First-principles data

Formula; Symmetry; Case; Method; Remark; Result
Fe2Ir3; R-3m; -; SevenNet-l3i5 (machine-learned potential); -; volume 12.9 Å³ per atom
Cs2CdS2; Ibam; Cl_S, 1 in 12; GGA-PBEsol; -; "calculated widest gap near the Fermi level 1.427 eV; calculated gap between filled and empty levels 0.158 eV"
Ca2BiF (001); P21/c; 3.4 Å film; HISS; -; electron affinity 2.46 eV
NaHf3O6; Cm; -; r²SCAN; -; formation energy -3.38 eV per atom
MnFe3PtNi3 (110); P4mm; 3.7 Å film; WC; doubtful: it includes the strain energy of another functional's geometry; surface energy 2.62 J/m²
La2O (110); P4/mmm; 5.1 Å film; HSE; -; calculated band gap 0.00 eV
HfRu2Si2; I4/mmm; -; PET-OMAD-S (machine-learned potential); -; "elastic constant C44 65.08 GPa; Poisson's ratio (Hill average) 0.333; longitudinal speed of sound in a polycrystal 5.511 km/s; transverse speed of sound in a polycrystal 2.755 km/s; elastic Debye temperature 372.1 K"
InCrO3; Pnma; (001) surface, 7.7 Å film; PBEsol+DMFT; not the ground state; "largest lasting moment of a d shell in the paramagnet 2.909 μB; largest instantaneous moment of a d shell 3.046 μB"
Mn8Co; I4/mmm; -; PET-OMat-S (machine-learned potential); not the ground state; "elastic constant C44 138.2 GPa; Poisson's ratio (Hill average) 0.175; longitudinal speed of sound in a polycrystal 5.008 km/s; transverse speed of sound in a polycrystal 3.144 km/s; elastic Debye temperature 461.5 K"
Y2Sc3 (110); I4/mmm; 9.5 Å film; HSE; doubtful: it includes the strain energy of another functional's geometry; surface energy 1.04 J/m²
ε-InSe; P-6m2; Ni substituting for In (site 2 of 2), 1 in 16; r²SCAN+D3(BJ); -; "net spin moment of the cell 1 μB; largest spin moment on one atom 0.887 μB"
Ag9Cu (110); Pmmm; 9.3 Å film; r²SCAN; -; surface energy 0.97 J/m²
Ba3Rh2BiO9; P-3m1; neutral Bi interstitial, 30-atom cell, from the pure elements; r²SCAN+rVV10; -; formation energy 3.53 eV
Zr6CuGe2; P-62m; -; PET-OMat-S (machine-learned potential); -; bulk modulus 110 GPa
Pt2Cu; -; film, in (001) orientation,, about 11 Å thick; r²SCAN+SOC; -; density of states within about 0.2 eV of the Fermi level 1.241 states/eV per atom
MgPd6Ag5 (010); Cmmm; 6.0 Å film; r²SCAN; doubtful; density of states within about 0.2 eV of the Fermi level 0.542 states/eV per atom